Computed values

With r2SCAN meta-GGA, we obtain for Ba2MgZn (space group P4/mmm) a ⟨V_Bader⟩(Ba) of 33.8 Å3, a ⟨V_Bader⟩(Mg) of 44.6 Å3 and a ⟨V_Bader⟩(Zn) of 38.4 Å3.
Calculations on ClFH₂Si (space group No. 36) with r²SCAN+rVV10 yield an enthalpy of formation of -1.2 eV per atom.
Calculations on CNa₃O₇PV (space group No. 11) with r²SCAN+U yield a Vzz at the V nucleus of 1.95 ×10²¹ V/m², an asymmetry parameter of the electric field gradient at V of 0.22, a magnitude of the V quadrupole coupling constant of 2.45 MHz, a max. NQR freq. (V) of 0.522 MHz, a Vzz at the C nucleus of 2.94 ×10²¹ V/m² and an asymmetry parameter of the electric field gradient at C of 0.11.
With r2SCAN meta-GGA, we obtain for Al₃C₃Mo₂Nb₄ (space group No. 15) a per-atom electron population of the occupied C(2p) states of 3.1 and an occupied C 2p band center relative to the Fermi level of -5.06 eV.
Calculations on Nb₅Ni (space group No. 65) with r2SCAN meta-GGA yield an elastic stiffness constant C44 of 45.0 GPa, an elastic stiffness constant C55 of 36.5 GPa and an elastic stiffness constant C66 of 71.8 GPa.
With r2SCAN meta-GGA, we obtain for GeNb₃O₆ (space group No. 193) an optical reflectivity R at 450 nm of 34 %, an optical reflectivity R at 550 nm of 29 %, an optical reflectivity R at 633 nm of 26 % and an optical reflectivity R at 650 nm of 26 %.
With r2SCAN meta-GGA, we obtain for Ca₄Cu₃Ga (space group No. 25) an average Bader charge of Ca of 1.31 e, an average Bader charge of Cu of -1.30 e and an average Bader charge of Ga of -1.32 e.
Calculations on AsBa₂Ge₃Pt₄ (space group No. 115) with r2SCAN meta-GGA yield a calculated energy band gap of 0.0 eV.
Calculations on CsInP₂Se₇ (space group No. 5) with r²SCAN+rVV10 shifted to the HSE06 gap yield a static refractive index n(0) of 2.47, an electronic contribution to the dielectric constant of 6.08, a RI at 589 nm of 2.72, a static electronic birefringence of 0.110, a birefringence at 589 nm of 0.209 and an energy at which direct absorption first reaches 1 per micrometre of 2.51 eV.
With r2SCAN meta-GGA, we obtain for BiO₅SiY (space group No. 61) a ⟨V_Bader⟩(Y) of 12.3 Å3, a ⟨V_Bader⟩(Bi) of 19.5 Å3, a ⟨V_Bader⟩(Si) of 2.8 Å3 and a ⟨V_Bader⟩(O) of 14.4 Å3.
With r2SCAN meta-GGA, we obtain for As₄Cu₂Ni₂Sr₃ (space group No. 164) an ε2^inter(0.5 eV) of 25, an ε2^inter(0.75 eV) of 8.7, an ε2^inter(1 eV) of 9.5, an ε2^inter(1.25 eV) of 9.9, an ε2^inter(1.5 eV) of 13 and an ε2^inter(2 eV) of 6.0.
With r²SCAN+rVV10, we obtain for Tl2LaP2S7 (space group C2/m) an enthalpy of formation of -0.9 eV per atom.
Calculations on SeTe₂ (space group No. 58) with r²SCAN+rVV10 yield a Te–Te nearest-neighbor distance of 2.75 Å and a nearest-neighbour Te–Se distance of 2.84 Å.
With r2SCAN meta-GGA, we obtain for Ir₃Mg₅ (space group No. 65) a spectral width of the hyperbolic regime of 0.00 eV and an avg. Im ε_inter for λ from 800 to 2500 nm of 43.
Calculations on HfO2 (space group P42/nmc) with r2SCAN meta-GGA yield a density-of-states mass of conduction electrons of 1.2 m_0, a conduction-band effective DOS at 300 K of 3.3e+19 cm^-3, a CB1–CB2 separation of 0.00 eV, a hole effective mass mh* of 1.9 m_0, a valence band DOS mass of 7.0 m_0 and a hole effective density of states (Nv) at 300 K of 4.6e+20 cm^-3.
Calculations on AgF₆Nb (space group No. 132) with r2SCAN meta-GGA yield an atomic volume of 15 Å^3/atom.